tetragonal BeZn2S2Se in I-4m2, tetragonal by PBEsol => ΔEf -0.8 eV atom⁻¹
rhombohedral KYSSe in R3m, rhombohedral by TPSS => ΔEf -1.9 eV atom⁻¹
orthorhombic BaCaZnBiAs in Cmc21, orthorhombic by WC (remark: doubtful: it includes the strain energy of another functional's geometry) => ΔEf -0.9 eV atom⁻¹
LuSeCl in F-43m by PBEsol => ΔEf -1.8 eV atom⁻¹
BiTeS in C2/m by LDA => ΔEf -0.3 eV atom⁻¹
Ta2W2Mo in I4mm by LDA => ΔEf -0.1 eV atom⁻¹
Ga3N2Sb in Cm by SevenNet-0 (machine-learned potential) (remark: doubtful: it relaxed to a cell whose proportions differ from the given one's by over 8%) => ΔEf 0.0 eV atom⁻¹
Mo2GeSi3 in C2 by HSE06 (remark: doubtful: it includes the strain energy of another functional's geometry) => ΔEf -0.3 eV atom⁻¹